Simulation summary

With r2SCAN, we obtain for YCu$_{2}$Zn$_{4}$ in I4/mmm, no. 139 a minimum Cu–Cu interatomic distance of 2.50 Å, a minimum Zn–Zn interatomic distance of 2.51 Å and a d$_{NN}$(Y–Zn) of 2.82 Å.
With r2SCAN, we obtain for Ti$_{3}$Se in I-4, no. 82 a d$_{NN}$(Ti–Se) of 2.56 Å.
Calculations on Rb$_{2}$VTe$_{2}$S in P-1, no. 2 with r2SCAN+rVV10 yield a d$_{NN}$(V–S) of 2.22 Å, a d$_{NN}$(V–Te) of 2.49 Å and a d$_{NN}$(Rb–S) of 3.39 Å.
Calculations on La2Ge2Te in R-3m with r2SCAN+rVV10 yield a minimum Ge–Ge interatomic distance of 2.56 Å, a d$_{NN}$(La–Ge) of 3.19 Å and a d$_{NN}$(La–Te) of 3.30 Å.
Calculations on Tl$_{3}$Sr$_{2}$NpS$_{6}$ in C2/m, no. 12 with r2SCAN+rVV10 yield a d$_{NN}$(Np–S) of 2.60 Å, a d$_{NN}$(Sr–S) of 2.97 Å and a d$_{NN}$(Tl–S) of 3.09 Å.
Calculations on GdHIF in R-3m, no. 166 with r2SCAN+rVV10 yield a d$_{NN}$(Gd–H) of 2.27 Å, a d$_{NN}$(Gd–F) of 2.35 Å and a d$_{NN}$(Gd–I) of 3.16 Å.
With r2SCAN+rVV10, we obtain for C$_{12}$H$_{22}$Au$_{2}$Cl$_{6}$F$_{4}$P$_{2}$ in C2/m, no. 12 a d$_{NN}$(Au–Cl) of 2.29 Å.
With r2SCAN+U, we obtain for Ba2FeTiO6 in Fm-3m a d$_{NN}$(Fe–O) of 1.99 Å, a d$_{NN}$(Ti–O) of 2.00 Å and a d$_{NN}$(Ba–O) of 2.82 Å.
Calculations on InGa2 in P63/mmc with r2SCAN yield a minimum Ga–Ga interatomic distance of 2.75 Å and a minimum In–In interatomic distance of 3.07 Å.
Calculations on Hg$_{2}$SBrCl in C2/m, no. 12 with r2SCAN+rVV10 yield a d$_{NN}$(Hg–S) of 2.37 Å, a d$_{NN}$(Hg–Br) of 2.47 Å and a d$_{NN}$(Hg–Cl) of 2.53 Å.
Calculations on MgPt$_{12}$In$_{3}$ in P4/mmm, no. 123 with r2SCAN yield a d$_{NN}$(Mg–Pt) of 2.77 Å, a minimum Pt–Pt interatomic distance of 2.77 Å and a d$_{NN}$(Pt–In) of 2.82 Å.
Calculations on K$_{2}$Ti(O$_{2}$)F$_{4}$·H$_{2}$O in P2$_{1}$/c, no. 14 with r2SCAN yield a d$_{NN}$(O–H) of 0.97 Å, a minimum O–O interatomic distance of 1.46 Å, a d$_{NN}$(H–F) of 1.79 Å, a d$_{NN}$(Ti–O) of 1.87 Å, a d$_{NN}$(Ti–F) of 1.89 Å and a d$_{NN}$(K–F) of 2.64 Å.
Calculations on Zn7O2(AsO6)(AsO4) in Imma with r2SCAN yield a d$_{NN}$(As–O) of 1.70 Å and a d$_{NN}$(Zn–O) of 1.93 Å.
With r2SCAN+U, we obtain for KPb$_{2}$MoF$_{8}$ in P2/m, no. 10 a d$_{NN}$(Mo–F) of 2.07 Å, a d$_{NN}$(Pb–F) of 2.40 Å and a d$_{NN}$(K–F) of 2.60 Å.
Calculations on C$_{14}$H$_{9}$BrO$_{3}$S in P2$_{1}$, no. 4 with r2SCAN+rVV10 yield a d$_{NN}$(C–H) of 1.08 Å, a d$_{NN}$(C–O) of 1.24 Å, a minimum C–C interatomic distance of 1.35 Å, a d$_{NN}$(C–S) of 1.70 Å and a d$_{NN}$(C–Br) of 1.89 Å.
Calculations on Rb$_{2}$Na$_{12}$Te$_{7}$ in P-6, no. 174 with r2SCAN+rVV10 yield a d$_{NN}$(Na–Te) of 3.01 Å and a d$_{NN}$(Rb–Te) of 3.83 Å.
With r2SCAN, we obtain for YTi$_{2}$Nb in P4/mmm, no. 123 a minimum Ti–Ti interatomic distance of 2.80 Å, a d$_{NN}$(Ti–Nb) of 2.81 Å and a d$_{NN}$(Y–Ti) of 3.25 Å.
With r2SCAN, we obtain for Nb$_{2}$RhPd$_{6}$ in C2/m, no. 12 a d$_{NN}$(Nb–Pd) of 2.67 Å, a d$_{NN}$(Nb–Rh) of 2.68 Å and a minimum Pd–Pd interatomic distance of 2.68 Å.
With r2SCAN, we obtain for Li2Tl3NpS6 in C2/m a d$_{NN}$(Np–S) of 2.49 Å, a d$_{NN}$(Li–S) of 2.67 Å and a d$_{NN}$(Tl–S) of 3.05 Å.
With r2SCAN+rVV10, we obtain for Pb$_{2}$(CN$_{2}$)Br$_{2}$ in C2/m, no. 12 a d$_{NN}$(C–N) of 1.23 Å, a d$_{NN}$(Pb–N) of 2.54 Å and a d$_{NN}$(Pb–Br) of 3.04 Å.
Calculations on UIn$_{2}$Cl$_{6}$ in P2$_{1}$/c with r2SCAN+U yield a d$_{NN}$(U–Cl) of 2.62 Å and a d$_{NN}$(In–Cl) of 3.09 Å.
With r2SCAN, we obtain for Pd2Cu2Al3 in R-3m a d$_{NN}$(Pd–Al) of 2.57 Å and a d$_{NN}$(Cu–Al) of 2.59 Å.
With r2SCAN, we obtain for MnNi$_{6}$Sb in P-6m2, no. 187 a minimum Ni–Ni interatomic distance of 2.46 Å, a d$_{NN}$(Mn–Ni) of 2.58 Å and a d$_{NN}$(Ni–Sb) of 2.58 Å.
Calculations on Sc$_{2}$CrF$_{8}$ in C2/m, no. 12 with r2SCAN+U yield a d$_{NN}$(Cr–F) of 1.93 Å and a d$_{NN}$(Sc–F) of 1.98 Å.